orthorhombic HfCaO3 (space group Pnma)
functional: derived from HSE06, and from the study of doping limits (r2SCAN, against HSE06's band edges)
span between the two doping limits: 4.17 eV

barium cadmium arsenide (Ba2CdAs2) (space group Cmc2_1), (130) face
functional: r2SCAN
surface energy: 0.56 J/m²

copper magnesium tin selenide (Cu2MgSnSe4) (space group I-4)
functional: HSE06
calculated least direct gap: 0.99 eV
calculated band gap with spin-orbit coupling: 0.91 eV

Pt2CrTaO8 (space group Immm)
functional: r2SCAN+U
density: 9.52 g/cm³
energy above competing phases: 19 meV/atom